- Ag2CaP2Sr [P-3m1]: r²SCAN frequency of the strongest IR mode 243 cm⁻¹, highest infrared intensity among the vibrational modes 1423 km/mol, total infrared intensity 2586 km/mol, highest polar LO phonon frequency 286 cm⁻¹
- stannite CdCu2GeS4: r²SCAN CBM shift per unit temperature at 300 K excluding lattice expansion -0.14 meV/K, zero-point renormalization of the conduction band minimum at fixed lattice parameters -35 meV, CB edge energy shift ΔEc at 300 K excluding lattice expansion -62 meV
- Ba2CrO6Sb [Fm-3m]: r2SCAN+U dNN(Sb–O) 2.00 Å, dNN(Cr–O) 2.04 Å, dNN(Ba–O) 2.85 Å
- NiSiTe [Pca21], at 300 K: r²SCAN (remark: metallic, and in good metals electrons carry most of the heat; the lattice part leaves out scattering by electrons, so may be too high) lattice thermal conductivity along the a axis within a single 100 nm grain 5.1 W/(m K), intragranular κ_lat along the b axis (grain size 100 nm) 3.7 W/(m K), intragranular κ_lat along the c axis (grain size 100 nm) 6.2 W/(m K)
- AgF6NiZn [C2/c]: r2SCAN+U and HSE06 highest polar LO phonon frequency 513 cm⁻¹
- B2Ir3Tb [P6/mmm]: r²SCAN superconducting gap Δ neglecting 4f magnetic moments 0.90 meV, relative spread of the superconducting gap, neglecting 4f magnetic moments 92 %, London penetration length excluding 4f moments 62 nm, coherence length in the absence of 4f local moments 69 nm, γ (with electron-phonon mass enhancement) 8.2 mJ/(K² mol of formula units), total DOS at the Fermi level (both spins) 0.30 per eV per atom
- BrKO3 [R3m]: r²SCAN Kurtz–Perry effective second-harmonic generation coefficient dKP 2.88 pm/V, maximum SHG coefficient d for parallel pump and harmonic polarizations 3.71 pm/V, Miller's delta 0.532 pm/V
- O2Si [I-42d]: r²SCAN αV/3 at 200 K 5.4 ×10⁻⁶ K⁻¹, αV/3 at 300 K 7.7 ×10⁻⁶ K⁻¹, αV/3 at 400 K 9.0 ×10⁻⁶ K⁻¹, αV/3 at 500 K 9.7 ×10⁻⁶ K⁻¹, αV/3 at 700 K 10.4 ×10⁻⁶ K⁻¹, αV/3 at 1000 K 10.9 ×10⁻⁶ K⁻¹; vs experiment: O2Si (amorphous, fused quartz fiber): linear thermal expansion coefficient 0.5 10⁻⁶/K
- MgMn2Te4 [Fd-3m]: r2SCAN+rVV10 root-mean-square displacement of Mg along one axis at 298 K 0.129 Å, root-mean-square displacement of Mn along one axis at 298 K 0.123 Å, root-mean-square displacement of Te along one axis at 298 K 0.123 Å
- MnP4 [Cc], n-type carriers: r2SCAN + spin-orbit coupling (remark: The undoped crystal's own electrons and holes change the coefficient by 10 μV/K or more up to 10¹⁸ per cm³ at 600 K and up to 10²⁰ at 900 K, and the second set's often at heavier doping and lower temperature too. Those values, of which some even have their sign reversed, hang on the gap, and on giving electrons and holes the same relaxation time. r2SCAN usually makes a gap too narrow. HSE06 gives these bands a gap of 1.70 eV) Seebeck coefficient at 300 K and a carrier concentration of 1e+18 cm⁻³ -725 μV K⁻¹, Seebeck coefficient at 300 K and a carrier concentration of 1e+19 cm⁻³ -527 μV K⁻¹, Seebeck coefficient at 300 K and a carrier concentration of 1e+20 cm⁻³ -329 μV K⁻¹, Seebeck coefficient at 300 K and a carrier concentration of 1e+21 cm⁻³ -133 μV K⁻¹
- BGaO4Pb [Pnma], n-type carriers: r2SCAN + spin-orbit coupling Seebeck coefficient at 900 K and a carrier concentration of 1e+18 cm⁻³ -744 μV K⁻¹, Seebeck coefficient at 900 K and a carrier concentration of 1e+19 cm⁻³ -546 μV K⁻¹, Seebeck coefficient at 900 K and a carrier concentration of 1e+20 cm⁻³ -348 μV K⁻¹, Seebeck coefficient at 900 K and a carrier concentration of 1e+21 cm⁻³ -154 μV K⁻¹
- FeMnO6Si2 [C2/c], temp. 600 K: r2SCAN+U cutoff frequency for 50% of the phonon heat transport in 100 nm grains 93 cm⁻¹, cutoff frequency for 90% of the phonon heat transport in 100 nm grains 658 cm⁻¹
- Hf3O12SnSr4 [P-1]: r²SCAN dNN(Hf–O) 2.07 Å, dNN(Sn–O) 2.07 Å, dNN(Sr–O) 2.53 Å
- AlSbO4 [Cmmm], at 600 K: r²SCAN median MFP of heat-carrying phonons 24 nm, median speed of heat-carrying phonons 4.5 km s⁻¹, median phonon lifetime (heat-carrying modes) 4.8 ps
- C8H8Cl2N4Zn [Ccce], n-type carriers: r2SCAN + spin-orbit coupling highest power factor normalised by the relaxation time at 300 K 8.1 ×10¹⁰ W/(m K² s), highest power factor normalised by the relaxation time at 600 K 12 ×10¹⁰ W/(m K² s), highest power factor normalised by the relaxation time at 900 K 12 ×10¹⁰ W/(m K² s)
- CaO5Sn2 [P-1]: r²SCAN root-mean-square displacement of Ca along one axis at 298 K 0.084 Å, root-mean-square displacement of Sn along one axis at 298 K 0.067 Å, root-mean-square displacement of O along one axis at 298 K 0.090 Å